Simulation summary

Compound; Symmetry; Case; Theory; Cell volume per atom [Å³ per atom]
Bi4PO4I; C2/m, No. 12; -2% biaxial strain in the (010) plane; GGA-PBEsol; 18.8
PbSn3Ge4; Amm2; -; SevenNet-0 (machine-learned potential); 31.0